Computed values

Q: What does r2SCAN on PBEsol geometries give for Rh on Au's site at the 1/2⟨110⟩ 60° dislocation in Au (Fm-3m) (Burgers vector 1/2⟨110⟩, line along ⟨110⟩, glide plane (111), one defect per 8.7 Å of line) (remark: this method missed its lab check in other metals)?
A: The binding energy to the dislocation (positive = attractive) is 0.03 eV.

Q: What does r2SCAN give for magnesium-doped InSb (F-43m) with a dopant concentration of 4.5×10²⁰ atoms/cm³ (3.12% of the indium replaced) (periodically arranged neutral impurities, cell dimensions from r2SCAN+rVV10 for the undoped crystal, no spin-orbit interaction) (remark: the same calculation in HSE06 missed its lab check)?
A: The computed Eg(doped) − Eg(undoped), taken between host-like band edges is 0.064 eV.

Q: What does rev-vdW-DF2 give for the reaction Al(CH3CH(CH2)CH3)I2* → Al(CH3CH(CH2)CH3)I* + I* on Al/Cu-terminated θ-CuAl2(101) (remark: this method puts whole depositions too far uphill)?
A: The energy of reaction with all species adsorbed separately is -0.06 eV.

Q: What does RPBE//rev-vdW-DF2 give for the reaction SiOC(CH3)(CHC(CH3)(O))* → acac* + Si* on Sc/Si-terminated ScSi(010) (axes c < a < b) (acac: acetylacetonate) (remark: not checked against measurements)?
A: The energy of reaction with all species adsorbed separately is -1.12 eV.

Task: estimate the r2SCAN+rVV10 on rev-vdW-DF2 geometries result for an ordered monolayer of the carboxylic acid C11H5F17O2 (R-COOH → RCOO* + ½ H2, R = 1H,1H,2H,2H-perfluorodecyl) on bare θ-TaN(0001), ending in Ta (2.69 molecules per nm², 1 per cell) (remark: not checked against measurements; the uncoated surface has a lower, rebuilt form; a carboxylate has bent over, and binds through its carbon too).
Answer: reaction energy per molecule relative to the uncoated surface and gas-phase molecules (negative = favorable) -4.62 eV

Q: What does binary-encounter-Bethe (BEB) theory on G0W0 levels//ωB97X-D3(BJ) give for gaseous Nb(NEt2) (name: (diethylamido)niobium) (remark: not checked against measurements)?
A: The maximum of the total ionization cross section σ_ion(E) for electron collisions is 22.6 Å² and the energy of the electron-impact ionisation cross-section maximum is 65 eV.

Q: What does transition-state theory on RPBE with r2SCAN+rVV10's prefactor give for an isolated Mg adatom at a close-packed step edge of Cu(100) (remark: the same calculation in r2SCAN+rVV10 missed its lab check on barriers)?
A: The terrace diffusion hop rate per path at 25 °C is 1.4e+08 s⁻¹, the terrace diffusion hop rate per path at 100 °C is 1.1e+09 s⁻¹, the terrace diffusion hop rate per path at 250 °C is 1.2e+10 s⁻¹ and the terrace diffusion hop rate per path at 400 °C is 4.3e+10 s⁻¹.

Task: estimate the LAK on r2SCAN geometries result for a Ga atom (bonded to 4 O; 3.80 Å from the defect) at an O vacancy (charge +2; the missing O was bonded to 2 In and 1 Zn; nearest metals Zn at 2.4 Å, Zn at 2.6 Å, In at 2.7 Å, In at 3.0 Å and In at 3.1 Å) in a-InGaZnO (In:Ga:Zn = 2:1:3) (remark: such values missed their lab check; a learned potential made the glass).
Answer: ⁷¹Ga C_Q 15.5 MHz

Q: What does PBEsol give for the band of the Si-O stretch of OH bonded to Si (mixed with the motion of the slab's own bonds; 3 modes per cell) at the reacting site after the step O-H* + HfBr4 → O-HfBr3* + HBr on α-cristobalite SiO2(101) surface with 4.9 single silanol groups per nm² (1.6 nm² per periodic cell) (remark: not checked against measurements; the product may have lower forms)?
A: The out-of-plane IR intensity per cell is 43 km/mol.

Task: estimate the r2SCAN result for C on O's site next to Ge on Zr's site in monoclinic ZrO2 (P21/c) (charge +4, at a 3-fold site of O, C1 symmetry, local vibrational mode: the 3rd highest of 3).
Answer: squared amplitude of the normalised mass-weighted eigenvector on one O atom at a distance of 1.28 Å from the defect C 0.40, squared amplitude of the normalised mass-weighted eigenvector on one O atom at a distance of 1.26 Å from the defect C 0.35 and fraction of the mode's kinetic energy localized on the defect's C atom 0.21

Q: What does HISS give for a C atom occupying a Si lattice site (C_Si) in beta-Si3N4 (net magnetization 1 μB (q = -3), 0 μB (q = -4)) (remark: one charge is never the lowest (negative U); it has rearranged away from the named sites; the same atoms are lower as another defect; an unsure charge correction; such values missed their lab check)?
A: The E_opt (vertical), electron photoionization to the conduction band from charge -4 is 3.06 eV and the vertical emission energy for radiative hole capture at charge state -4 is 3.57 eV.

Q: What does LAK on r2SCAN geometries give for a Zn atom (bonded to 4 O; 3.89 Å from the defect) at an O vacancy holding one H (charge +1; as H on metal; the missing O was bonded to 2 In and 1 Zn; nearest metals In at 2.1 Å, Zn at 2.5 Å, Zn at 2.6 Å, In at 2.7 Å and Zn at 3.2 Å) in amorphous In-Ga-Zn oxide (In:Ga:Zn = 2:1:2) (remark: such values missed their lab check; a learned potential made the glass)?
A: The C_Q (e²qQ/h) of ⁶⁷Zn is 28.6 MHz.